| Compound | Symmetry | Method | Lowest optical phonon at the zone centre (negative if imaginary) [cm⁻¹] |
|---|---|---|---|
| Ag2PbMnCl6 | R-3 | PET-OMat-S (machine-learned potential) | 14.52 |
| AgAuS2 | C2/m | SevenNet-0 (machine-learned potential) | 34.76 |
| Y4Ru2Ag | R-3m | PET-OMat-S (machine-learned potential) | 85.28 |
| AgCu4Al3 | P3m1 | PBEsol | 40.69 |
| CaPd4Ge2 | P42/mnm | PBEsol | 83.67 |
| Hf2ZrCoCu2Al3 | Amm2 | PBEsol | 108.1 |
| Fe2Pd3Au | P4/mmm | EAM (force field) | 65.61 |
| ZrTiPd2 | P4/mmm | PBEsol | 106.7 |
| TiNbMo | P3m1 | PET-OMAD-S (machine-learned potential) | 167.8 |
| Mg2Y3Sc | P4/mmm | MACE-MPA-0 (machine-learned potential) | 69.09 |
| Zr3NbCu2 | P4/mmm | PET-MAD-S 1.6 (machine-learned potential) | 80.28 |
| Sc2SiTe | R-3m | PBEsol | 145.4 |